Compound; Case; Theory; Remark; Initial-state O 1s binding-energy shift (relative to its element's mean in the defect-free film) [eV]; Initial-state O 1s binding-energy shift (relative to the same atom without the defect) [eV]
low-density non-crystalline InGaZnO4 (mass density 5.53 g/cm³); "O atom (bonded to 2 Ga and 1 Zn; 3.85 Å from the defect) at interstitial H (charge -1; as a hydroxyl; nearest metals Ga at 2.4 Å, In at 2.6 Å, In at 2.7 Å, Ga at 2.7 Å and Ga at 2.9 Å)"; r2SCAN; "not checked against measurements; a learned potential made the glass; metals trap two of the electrons, and in HSE06 such forms are almost never as stable as charge +1; without the cell's charged background, about 0.2 eV higher per unit of positive charge; with the core hole its sign may differ"; 0.50; -0.02